First-principles data

trigonal Sr₃MgSb₂O₉ (P3̄m1, No. 164), mobile electrons by r²SCAN + spin-orbit coupling => thermopower at 900 K for a doping level of 1e+18 cm⁻³ -485 μV/K, thermopower at 900 K for a doping level of 1e+19 cm⁻³ -290 μV/K, thermopower at 900 K for a doping level of 1e+20 cm⁻³ -120 μV/K
orthorhombic Li₃NbO₄ (Pmn2₁, No. 31), p-type carriers by HSE06 + spin-orbit coupling (remark: The holes are so heavy that they may hop rather than move in bands, which the calculation assumes) => thermopower at 900 K for a doping level of 1e+18 cm⁻³ 931 μV/K, thermopower at 900 K for a doping level of 1e+19 cm⁻³ 733 μV/K, thermopower at 900 K for a doping level of 1e+20 cm⁻³ 535 μV/K, thermopower at 900 K for a doping level of 1e+21 cm⁻³ 337 μV/K